Simulation summary

Formula & Symmetry & System & Method & Theoretical direct gap E$_{g}$,dir [eV] \\
\hline
Sr2HfZrO6 & P4mm & - & HSE06@PBE & 5.455 \\
trigonal thallium lithium indium chloride (Tl$_{2}$LiInCl$_{6}$) & P$\bar{3}$m1 & at 6 GPa & PBEsol & 2.965 \\